Calculated properties

| Compound | System | Method | Remark | Result |
|---|---|---|---|---|
| bare C54-TiSi2(001) | tetrakis(dimethylamido)hafnium adsorbed on a full inhibitor layer of acetic acid (bound by AcOH → C2H3O2* + H*; 3.2 per nm²), less one molecule per cell,, 1.57 nm² cell | r2SCAN+rVV10 | the slab has a lower form | d_min(N_molecule–Ti_surface) 2.26 Å; height of the precursor's Hf relative to the undisturbed layer's topmost non-H atom -0.6 Å; net molecular charge in the adsorbed state (Bader partitioning) -0.01 e |
| alpha-quartz SiO2 | As_O center, q = +1 | DFT (r2SCAN) | the ground state's spin is unsure | mean QTAIM charge q(Si) of 2 atoms 2.3 Å from the centre of the defect 2.97 e; net atomic charge from Bader analysis for one O atom 2.6 Å from the center of the defect -1.57 e; mean QTAIM charge q(O) of 2 atoms 2.9 Å from the centre of the defect -1.60 e; mean QTAIM charge q(O) of 3 atoms 3.0 Å from the centre of the defect -1.62 e; net atomic charge from Bader analysis for one Si atom 3.0 Å from the center of the defect 3.22 e; net atomic charge from Bader analysis for one O atom 3.1 Å from the center of the defect -1.61 e |
| Gd-doped polar orthorhombic ZrO2 (Pca2₁) with Gd on 6.25% of cation sites and charge-compensating vacancies on 1.56% of O sites | uniform cation-plane-crossing switching path through Pbcm (oxygen crosses), (111) film, ε_biax = 0%, one quasirandom Zr30Gd2O63 cell | DFT-PBEsol | not checked against measurements | energy barrier for polarization reversal 149.7 meV per formula unit; reaction energy of polarization switching, E_final − E_initial, without dopant rearrangement 14.6 meV per formula unit; spontaneous polarisation along c, taken as half the switched charge 67.2 μC/cm2 |
| Cu lattice-matched in-plane to an W(100) substrate | θ = 1 ML | r2SCAN+rVV10 | the slab's magnetism may be an artefact | electron work function 4.94 eV; shortest bond from the contact layer to a substrate W atom 2.60 Å; Bader charge per atom in the first layer -0.28 e; absolute Hirshfeld spin moment per atom of the top layer 0.11 μB; first moment of the top layer's d-projected DOS relative to EF -2.65 eV |